Calculated properties

| Compound | Case | Method | Remark | Common logarithm of the reaction rate in s⁻¹ per open site under 1 Torr of reactant gas at 100 °C | Common logarithm of the reaction rate in s⁻¹ per open site under 1 Torr of reactant gas at 200 °C | Common logarithm of the reaction rate in s⁻¹ per open site under 1 Torr of reactant gas at 300 °C | Common logarithm of the reaction rate in s⁻¹ per open site under 1 Torr of reactant gas at 400 °C | log10 surface reaction rate constant (s⁻¹, from the adsorbed state, 100 °C) | log10 surface reaction rate constant (s⁻¹, from the adsorbed state, 200 °C) |
|---|---|---|---|---|---|---|---|---|---|
| α-cristobalite SiO2(101) with 4.9 single silanols per nm² | reaction O-Si(OMe)3* + H2O → O-Si(OH)(OMe)2* + MeOH (co-reactant's ligand exchange; following O-H* + Si(OMe)4 → O-Si(OMe)3* + MeOH; the grafted Si is bonded to one O of the surface), 1.63 nm² cell | transition-state theory on HSE06-D3(BJ)//r2SCAN+rVV10 with a CCSD(T) cluster correction | r2SCAN+rVV10 missed its lab check on barriers; a higher saddle may lie on the way | -9.3 | -7.4 | -6.1 | -5.2 | -7.7 | -3.9 |